First-principles data

Crystal & Space group & System & Theory & Result \\
\hline
Ni1 Pt1 Si2 & Pm & $\mathrm{Ge_{Si}}$ center (next to 2 Ni, 4 Pt and 5 Si), dopant: Ge, 8.33% & r²SCAN & D(E) averaged from about 0.4 eV below to about 0.4 eV above E$_F$ 0.265 states/eV per atom \\
AlPN2 & C2/m & - & PBE0@PBE & calculated smallest direct gap 3.379 eV \\